Computed values

Within PBE+D3(BJ), In2TeSe [R3m] is found to have a formation energy from the elements of -0.36 eV per atom.